{"compound": "Mg4AlSn", "space_group": "P4/mmm", "system": "neutral Sn vacancy, 24-atom cell", "method": "DFT-PBEsol", "DOS near EF (about ±0.4 eV) [states/eV per atom]": 0.394}
{"compound": "Mg2YAg", "space_group": "Cmcm, no. 63", "method": "optB88-vdW", "DOS near EF (about ±0.4 eV) [states/eV per atom]": 0.619}
{"compound": "fluorite-type PtAl2", "space_group": "Fm-3m", "method": "r2SCAN+SOC", "DOS near EF (about ±0.4 eV) [states/eV per atom]": 0.371}
{"compound": "Hf5TaC4N2", "space_group": "P-3m1, no. 164", "method": "HISS", "DOS near EF (about ±0.4 eV) [states/eV per atom]": 0.147}
{"compound": "Ca4HfNb3N8", "space_group": "R-3m, no. 166", "system": "point defect O_N (next to 3 Ca and 3 Nb), 6.25% O", "method": "vdW-DF3-opt1", "DOS near EF (about ±0.4 eV) [states/eV per atom]": 0.317}
{"compound": "PdAuAgIn", "space_group": "I-4m2, no. 119", "system": "point defect Cd_Pd, 12.5% Cd", "method": "hybrid DFT (HSE06)", "DOS near EF (about ±0.4 eV) [states/eV per atom]": 0.279}
{"compound": "MgLa2Sn8", "space_group": "Cmmm, no. 65", "system": "point defect Ge_Sn (site 2 of 3), 1 in 24", "method": "DFT (r2SCAN)", "remark": "doubtful: this method may have relaxed the cell to another structure than the given one", "DOS near EF (about ±0.4 eV) [states/eV per atom]": 0.497}
{"compound": "Ba3LaAg4", "space_group": "P4/mmm, no. 123", "system": "point defect La_i^0, 32-atom cell", "method": "TASK", "DOS near EF (about ±0.4 eV) [states/eV per atom]": 0.723}
{"compound": "IrCu2Al4", "space_group": "Cmmm, no. 65", "system": "point defect V_Cu^0, 28-atom cell", "method": "DFT (r2SCAN)", "DOS near EF (about ±0.4 eV) [states/eV per atom]": 0.237}
{"compound": "Zr4MoIn3", "space_group": "P4/mmm, no. 123", "system": "point defect V_In^0 (12-fold site), 32-atom cell", "method": "DFT-PBEsol", "DOS near EF (about ±0.4 eV) [states/eV per atom]": 0.672}
{"compound": "Sc6Ga2O", "space_group": "Fm-3m, no. 225", "system": "point defect Sc_Ga^0, 36-atom cell", "method": "DFT (r2SCAN)", "DOS near EF (about ±0.4 eV) [states/eV per atom]": 0.934}
{"compound": "Ta2NbRu", "space_group": "Fm-3m, no. 225", "system": "point defect V_Ta^0, 32-atom cell", "method": "DFT-PBEsol", "DOS near EF (about ±0.4 eV) [states/eV per atom]": 0.764}
{"compound": "Ba2Nb13AgO18", "space_group": "Fmm2, no. 42", "method": "DFT (r2SCAN)", "DOS near EF (about ±0.4 eV) [states/eV per atom]": 0.291}
{"compound": "CaCo2Ga3", "space_group": "Cmcm", "system": "Ge substituting for Ga (9-fold site), 1 in 12", "method": "HISS", "DOS near EF (about ±0.4 eV) [states/eV per atom]": 0.336}
{"compound": "ordered Hf0.5Zr0.25Ti0.25N", "space_group": "P4/mmm, no. 123", "system": "point defect B_N (next to 4 Hf and 2 Zr), 1 in 16", "method": "SOGGA", "DOS near EF (about ±0.4 eV) [states/eV per atom]": 0.380}
{"compound": "Ni2AgIn", "space_group": "P-3m1, no. 164", "method": "hybrid DFT (HSE06)", "DOS near EF (about ±0.4 eV) [states/eV per atom]": 0.443}